Formula & Symmetry & Functional & Bulk modulus B [GPa] \\
\hline
Au$_{17}$Ag$_9$Gd & Cm & DFT-r2SCAN & 128 \\